Simulation summary

Within MACE-MPA-0 (machine-learned potential), Pb4ZnS3Se2 [I4mm, No. 107] is found to have a formation energy of -0.49 eV per atom.
Within HISS, Zr2VC3 [P4/mmm, No. 123] is found to have a density of states within about 0.4 eV of the Fermi level of 0.264 states/eV per atom.
Experiment gives unstrained LiNbO3 (R3c) a thermal conductivity of 0.042 W/(cm K) (300 K), a thermal conductivity of 4.5 W/(m K) (single crystal, in the basal plane, 300 K) and a thermal conductivity of 4.4 W/(m K) (single crystal, along c, 300 K). trigonal lithium niobate (-1% biaxial strain parallel to (0001)) was studied in PET-OMat-S+D3(BJ) (machine-learned potential), where its mean lattice thermal conductivity at 300 K equals 5.268 W/(m K), its lattice thermal conductivity across the c axis at 300 K equals 4.831 W/(m K), its lattice thermal conductivity along the c axis at 300 K equals 6.140 W/(m K) and its mean lattice thermal conductivity at 300 K with a single isotope of each element equals 5.279 W/(m K).
Within r2SCAN, CaLa2SnO6 [R3, No. 146] is found to have a hole mass (harmonic mean over directions) of 1.433 m_e.
MgZn2HgTe4 [Pm, No. 6] was studied in PET-OMat-S (machine-learned potential), where its volume equals 32.5 Å³ per atom.
Within r2SCAN, RbMgSbI6 [P312] (at 2 GPa) is found to have a lattice constant a of 7.589 Å, a lattice constant c of 7.292 Å, a density of 4.534 g/cm³, a mean distance to the nearest neighbour of 2.961 Å, a shortest distance from Rb to its first shell of neighbours of 3.436 Å and a longest distance from Rb to its first shell of neighbours of 3.436 Å.
TaWNb [Amm2, No. 38] was studied in PBEsol, where its bulk modulus equals 232 GPa.
CaZn3In [I4mm, No. 107] was studied in PBEsol (remark: without LO-TO splitting), where its highest zone-center phonon frequency equals 189 cm⁻¹.